DFT results

When Au₅Y₄La (space group No. 123) is calculated with r²SCAN, the mean atomic volume is 23.7 Å^3/atom.